Task: estimate the r2SCAN+rVV10 with HSE06 band edges result for the Pnma LaScO3(100)/F-43m AlP(110) heterojunction.
Answer: hole barrier from LaScO3 into AlP -2.20 eV and electron barrier from AlP into LaScO3 1.37 eV

Task: estimate the r2SCAN+rVV10 with HSE06 band edges result for the R-3m Bi2Te2S(0001)/R-3m NaLuS2(0001) heterojunction.
Answer: hole barrier from Bi2Te2S into NaLuS2 -0.318 eV and electron barrier from NaLuS2 into Bi2Te2S -3.33 eV

Q: What does r2SCAN+rVV10 with HSE06 band edges give for the Fm-3m NaI(110)/P42/mnm TiO2(110) heterojunction, lattice match 2?
A: The hole barrier from NaI into TiO2 is 1.22 eV and the electron barrier from TiO2 into NaI is 2.31 eV.

Q: What does r2SCAN+rVV10 with HSE06 band edges give for the Pbam Ca2SnO4(111)/I4/mcm AgAuF4(101) heterojunction?
A: The hole barrier from Ca2SnO4 into AgAuF4 is 0.788 eV and the electron barrier from AgAuF4 into Ca2SnO4 is 2.96 eV.

Task: estimate the r2SCAN+rVV10 with HSE06 band edges result for F-43m InP(110) on I-43m Li3NbO4(110).
Answer: hole barrier from InP into Li3NbO4 2.64 eV and electron barrier from Li3NbO4 into InP -1.46 eV

Task: estimate the r2SCAN+rVV10 with HSE06 band edges result for the P-43m Cu3TaSe4(110)/I-42d CuInSe2(110) heterojunction.
Answer: hole barrier from Cu3TaSe4 into CuInSe2 0.0987 eV and electron barrier from CuInSe2 into Cu3TaSe4 1.75 eV

Task: estimate the r2SCAN+rVV10 with HSE06 band edges result for the Cc Cu2SnS3(010)/F-43m ZnS(110) heterojunction.
Answer: hole barrier from Cu2SnS3 into ZnS 1.51 eV and electron barrier from ZnS into Cu2SnS3 -1.29 eV

Q: What does r2SCAN+rVV10 with HSE06 band edges give for Fm-3m NaCl(100) on P-3m1 Nd2O2S(01-11) (remark: 4f levels left out)?
A: The hole barrier from NaCl into Nd2O2S is -1.96 eV and the electron barrier from Nd2O2S into NaCl is 0.832 eV.